1. CuMg2GaS4 (copper magnesium gallium sulfide) (I-42m): r²SCAN+rVV10 bulk modulus B 72 GPa
2. Zn8RhTi7N16 (zinc rhodium titanium nitride) (P1): r2SCAN bulk modulus B 168 GPa
3. Cd3BeS4 (I-42m): r2SCAN bulk modulus B 68 GPa
4. Zr2Ir (Fd-3m): r2SCAN bulk modulus B 145 GPa
5. LaNb2O6 (P-1): r2SCAN bulk modulus B 118 GPa
6. Ta-Nb compound Ta4Nb5 (I4/mmm): r2SCAN bulk modulus B 188 GPa
7. rhombohedral chromium(III) chloride: r²SCAN+U+rVV10 bulk modulus B 24 GPa
8. LiTi2O4 (lithium titanium oxide) (P-1): r²SCAN+U bulk modulus B 93 GPa
9. Hf-Zn-Al compound Hf2ZnAl5 (Pbam): r2SCAN bulk modulus B 115 GPa
10. Nb5Pd4P4 (niobium palladium phosphide) (I4/m): r2SCAN bulk modulus B 202 GPa
11. LiVSiO4 (Pnma): r²SCAN+U bulk modulus B 135 GPa
12. L12 zirconium trialuminide (Pm-3m): r2SCAN bulk modulus B 111 GPa